Calculated properties

When MnFeCo2Ni6 (space group Pm) is calculated with hybrid DFT (HSE06) (remark: doubtful: the cell isn't fully relaxed), the formation energy is -0.1 eV/atom.

When SnSrBaTe3 (space group C2/m, monoclinic) is calculated with MACE-MPA-0 (machine-learned potential), the formation energy is -1.3 eV/atom.